[r2SCAN+rVV10 with HSE06 band edges] 4H-gallium selenide, S substitutional on Se (S_Se), Wyck. 2a, frac. coords. 0 0 0.21, most defect-favoring growth limit: formation energy for EF in the middle of the band gap = 0.07 eV
[r2SCAN with HSE06 band edges] cubic yttrium oxide, Si substitutional on Y (Si_Y), position 24d, fractional coordinates 0.28, 0, 0.25, growth limit with the lowest E_form for this defect: formation energy for EF in the middle of the band gap = 1.37 eV
[r2SCAN with HSE06 band edges] monoclinic zirconia (space group #14), Mg at an interstitial site (Mgᵢ), in the growth regime where the defect forms most readily (remark: further charges may be stable): formation energy for EF in the middle of the band gap = -0.44 eV
[r2SCAN with HSE06 band edges] CaSr₃O₄ (space group #65), O self-interstitial (Oᵢ), in the growth regime where the defect forms most readily: formation energy for EF in the middle of the band gap = 1.63 eV
[r2SCAN+rVV10 with HSE06 band edges] smirnite (Bi₂O₅Te), Bi monovacancy (V_Bi), Wyckoff position 4c at (0.38, 0.25, 0.48), growth conditions giving the defect its lowest formation energy (remark: further charges may be stable): formation energy for EF in the middle of the band gap = 3.59 eV
[r2SCAN with HSE06 band edges] BeSiP2 (space group I-42d), Li on Be's site, in the growth that favours it most: formation energy for EF in the middle of the band gap = 1.00 eV
[r2SCAN+rVV10 with HSE06 band edges] CdAs₂ (cadmium diarsenide) (space group #98), N substitutional on As (N_As), in the growth regime where the defect forms most readily: formation energy for EF in the middle of the band gap = 2.54 eV
[r2SCAN with HSE06 band edges] CaGa₂Se₄ (calcium selenogallate) (space group #70), vanadium substitutional on Ga, 32h site at (0.08, 0.3, 0.25), under the most favorable growth conditions for the defect: formation energy for EF in the middle of the band gap = 0.79 eV